Relaxed structures from a DFT study of these cases, among others:
- a bilayer of GaSe-type Ga2SSe (S-Ga-Ga-Se from the bottom) on GaS in AbbA BccB stacking; sites lettered from the bottom, anions in capitals, strained to a common lattice
- a bilayer of GaSe-type Ga2SSe (S-Ga-Ga-Se from the bottom) on GaS in AbbA CaaC stacking; sites lettered from the bottom, anions in capitals, strained to a common lattice
- a bilayer of GaSe-type Ga2SSe (S-Ga-Ga-Se from the bottom) on GaS midway between AbbA BccB and AbbA CaaC stacking; sites lettered from the bottom, anions in capitals, strained to a common lattice
- a bilayer of GaSe-type Ga2SSe (S-Ga-Ga-Se from the bottom) on GaS in AbbA AbbA stacking; sites lettered from the bottom, anions in capitals, strained to a common lattice
- a bilayer of GaSe-type Ga2SSe (S-Ga-Ga-Se from the bottom) on GaS sliding from AbbA BccB to AbbA CaaC stacking; sites lettered from the bottom, anions in capitals, strained to a common lattice
- a bilayer of GaSe-type Ga2SSe (S-Ga-Ga-Se from the bottom) on GaS with its upper layer shifted 1/6 of the cell's long diagonal from AbbA AbbA stacking; sites lettered from the bottom, anions in capitals, strained to a common lattice
- a bilayer of GaSe-type Ga2SSe (S-Ga-Ga-Se from the bottom) on GaS with its upper layer shifted 5/12 of the cell's long diagonal from AbbA AbbA stacking; sites lettered from the bottom, anions in capitals, strained to a common lattice
- a bilayer of GaSe-type Ga2SSe (S-Ga-Ga-Se from the bottom) on GaS with its upper layer shifted 7/12 of the cell's long diagonal from AbbA AbbA stacking; sites lettered from the bottom, anions in capitals, strained to a common lattice

They can include metastable forms, forms that only their symmetry keeps from distorting, and reference structures, such as a clean host or a free molecule. Many lattices were held, and may come from another functional.

A free-standing sheet (2 Ga, 1 S and 1 Se atoms), relaxed in r2SCAN+rVV10:
4
Lattice="3.1336 -1.8092 0 3.1336 1.8092 0 0 0 19" pbc="T T F"
S 0 0 7.144
Ga 2.089 0 8.201
Ga 2.089 0 10.634
Se 0 0 11.856

A free-standing sheet (4 Ga, 3 S and 1 Se atoms), relaxed in r2SCAN+rVV10:
8
Lattice="3.1336 -1.8092 0 3.1336 1.8092 0 0 0 27" pbc="T T F"
S 0 0 6.952
Ga 2.089 0 8.009
Ga 2.089 0 10.448
S 0 0 11.505
S 0 0 15.335
Ga 2.089 0 16.393
Ga 2.089 0 18.825
Se 0 0 20.048

A free-standing sheet (4 Ga, 3 S and 1 Se atoms), relaxed in r2SCAN+rVV10 with the layers' lateral shift held:
8
Lattice="3.1336 -1.8092 0 3.1336 1.8092 0 0 0 27" pbc="T T F"
S 0.009 0 7.094
Ga 2.098 0 8.151
Ga 2.082 0 10.59
S 6.256 0 11.646
S 1.056 0 15.194
Ga 3.141 0 16.251
Ga 3.124 0 18.684
Se 1.035 0 19.906

A free-standing sheet (4 Ga, 3 S and 1 Se atoms), relaxed in r2SCAN+rVV10:
8
Lattice="3.1336 -1.8092 0 3.1336 1.8092 0 0 0 27" pbc="T T F"
S 0 0 7.28
Ga 2.089 0 8.337
Ga 2.089 0 10.776
S 0 0 11.832
S 2.089 0 15.009
Ga 4.178 0 16.065
Ga 4.178 0 18.497
Se 2.089 0 19.72

A free-standing sheet (4 Ga, 3 S and 1 Se atoms), relaxed in r2SCAN+rVV10 with the layers' lateral shift held:
8
Lattice="3.1336 -1.8092 0 3.1336 1.8092 0 0 0 27" pbc="T T F"
S 6.263 0 7.247
Ga 2.085 0 8.304
Ga 2.093 0 10.743
S 0.005 0 11.799
S 2.607 0 15.041
Ga 4.699 0 16.097
Ga 4.703 0 18.53
Se 2.615 0 19.753

A free-standing sheet (4 Ga, 3 S and 1 Se atoms), relaxed in r2SCAN+rVV10 with the layers' lateral shift held:
8
Lattice="3.1336 -1.8092 0 3.1336 1.8092 0 0 0 27" pbc="T T F"
S 6.266 0 7.224
Ga 2.088 0 8.281
Ga 2.091 0 10.72
S 0 0 11.776
S 3.134 0 15.065
Ga 5.225 0 16.121
Ga 5.222 0 18.554
Se 3.133 0 19.776

A free-standing sheet (4 Ga, 3 S and 1 Se atoms), relaxed in r2SCAN+rVV10 with the layers' lateral shift held:
8
Lattice="3.1336 -1.8092 0 3.1336 1.8092 0 0 0 27" pbc="T T F"
S 0.003 0 7.246
Ga 2.092 0 8.303
Ga 2.088 0 10.742
S 6.263 0 11.797
S 3.661 0 15.043
Ga 5.749 0 16.099
Ga 5.74 0 18.532
Se 3.651 0 19.754

A free-standing sheet (4 Ga, 3 S and 1 Se atoms), relaxed in r2SCAN+rVV10:
8
Lattice="3.1336 -1.8092 0 3.1336 1.8092 0 0 0 27" pbc="T T F"
S 0 0 7.28
Ga 2.089 0 8.337
Ga 2.089 0 10.776
S 0 0 11.831
S 4.178 0 15.009
Ga 0 0 16.065
Ga 0 0 18.498
Se 4.178 0 19.721

A free-standing sheet (4 Ga, 3 S and 1 Se atoms), relaxed in r2SCAN+rVV10 with the layers' lateral shift held:
8
Lattice="3.1336 -1.8092 0 3.1336 1.8092 0 0 0 27" pbc="T T F"
S 6.259 0 7.094
Ga 2.081 0 8.151
Ga 2.095 0 10.59
S 0.011 0 11.646
S 5.211 0 15.194
Ga 1.036 0 16.251
Ga 1.055 0 18.684
Se 5.233 0 19.906

A free-standing sheet (2 Ga and 2 S atoms), relaxed in rev-vdW-DF2:
4
Lattice="3.1562 -1.8223 0 3.1562 1.8223 0 0 0 19" pbc="T T F"
S 0 0 7.199
Ga 2.104 0 8.272
Ga 2.104 0 10.728
S 0 0 11.801

A free-standing sheet (2 Ga, 1 S and 1 Se atoms), relaxed in rev-vdW-DF2:
4
Lattice="3.1562 -1.8223 0 3.1562 1.8223 0 0 0 19" pbc="T T F"
S 0 0 7.117
Ga 2.104 0 8.19
Ga 2.104 0 10.639
Se 0 0 11.883

A free-standing sheet (4 Ga, 3 S and 1 Se atoms), relaxed in rev-vdW-DF2:
8
Lattice="3.1562 -1.8223 0 3.1562 1.8223 0 0 0 27" pbc="T T F"
S 0 0 6.944
Ga 2.104 0 8.017
Ga 2.104 0 10.472
S 0 0 11.546
S 0 0 15.289
Ga 2.104 0 16.363
Ga 2.104 0 18.812
Se 0 0 20.056

A free-standing sheet (4 Ga, 3 S and 1 Se atoms), relaxed in rev-vdW-DF2 with the layers' lateral shift held:
8
Lattice="3.1562 -1.8223 0 3.1562 1.8223 0 0 0 27" pbc="T T F"
S 0.012 0 7.075
Ga 2.116 0 8.148
Ga 2.094 0 10.603
S 6.298 0 11.677
S 1.066 0 15.158
Ga 3.165 0 16.232
Ga 3.145 0 18.682
Se 1.04 0 19.926

A free-standing sheet (4 Ga, 3 S and 1 Se atoms), relaxed in rev-vdW-DF2:
8
Lattice="3.1562 -1.8223 0 3.1562 1.8223 0 0 0 27" pbc="T T F"
S 0 0 7.262
Ga 2.104 0 8.334
Ga 2.104 0 10.789
S 0 0 11.862
S 2.104 0 14.972
Ga 4.208 0 16.045
Ga 4.208 0 18.495
Se 2.104 0 19.739

A free-standing sheet (4 Ga, 3 S and 1 Se atoms), relaxed in rev-vdW-DF2 with the layers' lateral shift held:
8
Lattice="3.1562 -1.8223 0 3.1562 1.8223 0 0 0 27" pbc="T T F"
S 6.306 0 7.23
Ga 2.097 0 8.303
Ga 2.111 0 10.758
S 0.007 0 11.831
S 2.624 0 15.003
Ga 4.732 0 16.077
Ga 4.738 0 18.526
Se 2.634 0 19.77

A free-standing sheet (4 Ga, 3 S and 1 Se atoms), relaxed in rev-vdW-DF2 with the layers' lateral shift held:
8
Lattice="3.1562 -1.8223 0 3.1562 1.8223 0 0 0 27" pbc="T T F"
S 6.311 0 7.201
Ga 2.102 0 8.273
Ga 2.107 0 10.729
S 0.001 0 11.802
S 3.157 0 15.032
Ga 5.264 0 16.106
Ga 5.258 0 18.556
Se 3.154 0 19.8

A free-standing sheet (4 Ga, 3 S and 1 Se atoms), relaxed in rev-vdW-DF2 with the layers' lateral shift held:
8
Lattice="3.1562 -1.8223 0 3.1562 1.8223 0 0 0 27" pbc="T T F"
S 0.004 0 7.23
Ga 2.108 0 8.303
Ga 2.102 0 10.758
S 6.307 0 11.831
S 3.689 0 15.004
Ga 5.793 0 16.077
Ga 5.779 0 18.527
Se 3.675 0 19.771

A free-standing sheet (4 Ga, 3 S and 1 Se atoms), relaxed in rev-vdW-DF2:
8
Lattice="3.1562 -1.8223 0 3.1562 1.8223 0 0 0 27" pbc="T T F"
S 0 0 7.261
Ga 2.104 0 8.334
Ga 2.104 0 10.789
S 0 0 11.861
S 4.208 0 14.973
Ga 0 0 16.046
Ga 0 0 18.496
Se 4.208 0 19.74

A free-standing sheet (4 Ga, 3 S and 1 Se atoms), relaxed in rev-vdW-DF2 with the layers' lateral shift held:
8
Lattice="3.1562 -1.8223 0 3.1562 1.8223 0 0 0 27" pbc="T T F"
S 6.302 0 7.075
Ga 2.093 0 8.147
Ga 2.113 0 10.603
S 0.013 0 11.676
S 5.246 0 15.158
Ga 1.041 0 16.233
Ga 1.065 0 18.682
Se 5.273 0 19.926

A free-standing sheet (2 Ga and 2 S atoms), relaxed in optB86b-vdW:
4
Lattice="3.1487 -1.8179 0 3.1487 1.8179 0 0 0 19" pbc="T T F"
S 0 0 7.199
Ga 2.099 0 8.275
Ga 2.099 0 10.725
S 0 0 11.801

A free-standing sheet (2 Ga, 1 S and 1 Se atoms), relaxed in optB86b-vdW:
4
Lattice="3.1487 -1.8179 0 3.1487 1.8179 0 0 0 19" pbc="T T F"
S 0 0 7.116
Ga 2.099 0 8.192
Ga 2.099 0 10.637
Se 0 0 11.884

A free-standing sheet (4 Ga, 3 S and 1 Se atoms), relaxed in optB86b-vdW:
8
Lattice="3.1487 -1.8179 0 3.1487 1.8179 0 0 0 27" pbc="T T F"
S 0 0 6.948
Ga 2.099 0 8.023
Ga 2.099 0 10.474
S 0 0 11.551
S 0 0 15.283
Ga 2.099 0 16.361
Ga 2.099 0 18.806
Se 0 0 20.053

A free-standing sheet (4 Ga, 3 S and 1 Se atoms), relaxed in optB86b-vdW with the layers' lateral shift held:
8
Lattice="3.1487 -1.8179 0 3.1487 1.8179 0 0 0 27" pbc="T T F"
S 0.013 0 7.079
Ga 2.112 0 8.154
Ga 2.088 0 10.605
S 6.282 0 11.681
S 1.064 0 15.153
Ga 3.159 0 16.23
Ga 3.136 0 18.675
Se 1.037 0 19.922

A free-standing sheet (4 Ga, 3 S and 1 Se atoms), relaxed in optB86b-vdW:
8
Lattice="3.1487 -1.8179 0 3.1487 1.8179 0 0 0 27" pbc="T T F"
S 0 0 7.26
Ga 2.099 0 8.335
Ga 2.099 0 10.786
S 0 0 11.862
S 2.099 0 14.973
Ga 4.198 0 16.049
Ga 4.198 0 18.494
Se 2.099 0 19.741

A free-standing sheet (4 Ga, 3 S and 1 Se atoms), relaxed in optB86b-vdW with the layers' lateral shift held:
8
Lattice="3.1487 -1.8179 0 3.1487 1.8179 0 0 0 27" pbc="T T F"
S 6.29 0 7.23
Ga 2.092 0 8.305
Ga 2.106 0 10.756
S 0.007 0 11.832
S 2.618 0 15.003
Ga 4.721 0 16.079
Ga 4.727 0 18.524
Se 2.628 0 19.771

A free-standing sheet (4 Ga, 3 S and 1 Se atoms), relaxed in optB86b-vdW with the layers' lateral shift held:
8
Lattice="3.1487 -1.8179 0 3.1487 1.8179 0 0 0 27" pbc="T T F"
S 6.296 0 7.201
Ga 2.097 0 8.276
Ga 2.102 0 10.727
S 0.001 0 11.803
S 3.15 0 15.031
Ga 5.251 0 16.107
Ga 5.246 0 18.553
Se 3.147 0 19.8

A free-standing sheet (4 Ga, 3 S and 1 Se atoms), relaxed in optB86b-vdW with the layers' lateral shift held:
8
Lattice="3.1487 -1.8179 0 3.1487 1.8179 0 0 0 27" pbc="T T F"
S 0.004 0 7.229
Ga 2.103 0 8.305
Ga 2.097 0 10.756
S 6.292 0 11.831
S 3.681 0 15.003
Ga 5.78 0 16.079
Ga 5.765 0 18.525
Se 3.666 0 19.771

A free-standing sheet (4 Ga, 3 S and 1 Se atoms), relaxed in optB86b-vdW:
8
Lattice="3.1487 -1.8179 0 3.1487 1.8179 0 0 0 27" pbc="T T F"
S 0 0 7.259
Ga 2.099 0 8.335
Ga 2.099 0 10.786
S 0 0 11.861
S 4.198 0 14.973
Ga 0 0 16.049
Ga 0 0 18.495
Se 4.198 0 19.741

A free-standing sheet (4 Ga, 3 S and 1 Se atoms), relaxed in optB86b-vdW with the layers' lateral shift held:
8
Lattice="3.1487 -1.8179 0 3.1487 1.8179 0 0 0 27" pbc="T T F"
S 6.286 0 7.079
Ga 2.087 0 8.154
Ga 2.108 0 10.605
S 0.014 0 11.681
S 5.232 0 15.153
Ga 1.038 0 16.23
Ga 1.063 0 18.675
Se 5.262 0 19.922

A free-standing sheet (2 Ga and 2 S atoms), relaxed in LDA:
4
Lattice="3.0955 -1.7872 0 3.0955 1.7872 0 0 0 19" pbc="T T F"
S 0 0 7.233
Ga 2.064 0 8.295
Ga 2.064 0 10.705
S 0 0 11.767

A free-standing sheet (2 Ga, 1 S and 1 Se atoms), relaxed in LDA:
4
Lattice="3.0955 -1.7872 0 3.0955 1.7872 0 0 0 19" pbc="T T F"
S 0 0 7.152
Ga 2.064 0 8.215
Ga 2.064 0 10.619
Se 0 0 11.848

A free-standing sheet (4 Ga, 3 S and 1 Se atoms), relaxed in LDA:
8
Lattice="3.0955 -1.7872 0 3.0955 1.7872 0 0 0 27" pbc="T T F"
S 0 0 7.022
Ga 2.064 0 8.084
Ga 2.064 0 10.495
S 0 0 11.558
S 0 0 15.281
Ga 2.064 0 16.345
Ga 2.064 0 18.749
Se 0 0 19.978

A free-standing sheet (4 Ga, 3 S and 1 Se atoms), relaxed in LDA with the layers' lateral shift held:
8
Lattice="3.0955 -1.7872 0 3.0955 1.7872 0 0 0 27" pbc="T T F"
S 0.009 0 7.166
Ga 2.073 0 8.228
Ga 2.056 0 10.639
S 6.181 0 11.702
S 1.041 0 15.137
Ga 3.102 0 16.201
Ga 3.088 0 18.605
Se 1.024 0 19.834

A free-standing sheet (4 Ga, 3 S and 1 Se atoms), relaxed in LDA:
8
Lattice="3.0955 -1.7872 0 3.0955 1.7872 0 0 0 27" pbc="T T F"
S 0 0 7.386
Ga 2.064 0 8.448
Ga 2.064 0 10.859
S 0 0 11.922
S 2.064 0 14.917
Ga 4.127 0 15.98
Ga 4.127 0 18.385
Se 2.064 0 19.614

A free-standing sheet (4 Ga, 3 S and 1 Se atoms), relaxed in LDA with the layers' lateral shift held:
8
Lattice="3.0955 -1.7872 0 3.0955 1.7872 0 0 0 27" pbc="T T F"
S 6.185 0 7.346
Ga 2.057 0 8.408
Ga 2.07 0 10.819
S 0.007 0 11.883
S 2.574 0 14.957
Ga 4.641 0 16.02
Ga 4.647 0 18.425
Se 2.583 0 19.654

A free-standing sheet (4 Ga, 3 S and 1 Se atoms), relaxed in LDA with the layers' lateral shift held:
8
Lattice="3.0955 -1.7872 0 3.0955 1.7872 0 0 0 27" pbc="T T F"
S 6.189 0 7.316
Ga 2.062 0 8.378
Ga 2.067 0 10.789
S 0.001 0 11.852
S 3.097 0 14.987
Ga 5.162 0 16.051
Ga 5.157 0 18.456
Se 3.093 0 19.685

A free-standing sheet (4 Ga, 3 S and 1 Se atoms), relaxed in LDA with the layers' lateral shift held:
8
Lattice="3.0955 -1.7872 0 3.0955 1.7872 0 0 0 27" pbc="T T F"
S 0.003 0 7.346
Ga 2.067 0 8.408
Ga 2.062 0 10.819
S 6.186 0 11.882
S 3.619 0 14.957
Ga 5.682 0 16.021
Ga 5.668 0 18.426
Se 3.604 0 19.655

A free-standing sheet (4 Ga, 3 S and 1 Se atoms), relaxed in LDA:
8
Lattice="3.0955 -1.7872 0 3.0955 1.7872 0 0 0 27" pbc="T T F"
S 0 0 7.386
Ga 2.064 0 8.448
Ga 2.064 0 10.859
S 0 0 11.922
S 4.127 0 14.917
Ga 0 0 15.981
Ga 0 0 18.386
Se 4.127 0 19.615

A free-standing sheet (4 Ga, 3 S and 1 Se atoms), relaxed in LDA with the layers' lateral shift held:
8
Lattice="3.0955 -1.7872 0 3.0955 1.7872 0 0 0 27" pbc="T T F"
S 6.183 0 7.166
Ga 2.056 0 8.228
Ga 2.07 0 10.639
S 0.009 0 11.702
S 5.149 0 15.137
Ga 1.024 0 16.201
Ga 1.041 0 18.605
Se 5.169 0 19.834

A free-standing sheet (4 Ga, 3 S and 1 Se atoms), relaxed in r2SCAN+rVV10 with the layers' lateral shift held:
8
Lattice="3.1336 -1.8092 0 3.1336 1.8092 0 0 0 27" pbc="T T F"
S 3.133 1.8 7.166
Ga 2.089 -0.009 8.223
Ga 2.09 0.007 10.662
S 3.134 -1.798 11.718
S 3.134 0.437 15.122
Ga 5.225 0.442 16.178
Ga 5.221 0.465 18.611
Se 3.132 0.465 19.834
